Calculations on the gas-phase dissociative ionization e⁻ + AlCl(NHtBu) → AlCl + NHtBu⁺ (rearranged) + 2 e⁻ with r2SCAN-D4//ωB97X-D3(BJ) (remark: not checked against measurements) yield a thermochemical reaction threshold ΔE(0 K) of 7.42 eV. Calculations on ClF3 adsorbed on bare Mo(110) (coverage 0.89 per nm², reacted: split into Cl (on Mo) and 3 × F (on Mo), 3 Cl-F bonds opened) with vdW-DF2 (remark: the same calculation in r2SCAN+rVV10 missed its lab check) yield a reactive chemisorption energy, gas-phase reference (negative = exothermic) of -13.00 eV. With DFT (PBEsol), we obtain for a bismuth adatom on silver (111) (remark: the same calculation in r2SCAN+rVV10 missed its lab check on metal adatoms) an adatom adsorption energy, E_ads = E(slab+atom) − E(slab) − E(atom) of -2.800 eV. Calculations on Pt(CH3)2(ads) → Pt(CH3)(ads) + CH3(ads) on PtSi(011) with Si termination, axes b < a < c with harmonic transition-state theory on optB88-vdW//rev-vdW-DF2 (remark: the same calculation in rev-vdW-DF2 missed its lab check on barriers; a pose with a barely broken bond is lower; the barrier may be too low, as DFT didn't follow the whole path; an earlier saddle may be higher) yield a log10 of the forward rate coefficient in s⁻¹ at 200 °C of 13.0, a log10 of the forward rate coefficient in s⁻¹ at 300 °C of 13.1 and a log10 of the forward rate coefficient in s⁻¹ at 400 °C of 13.0.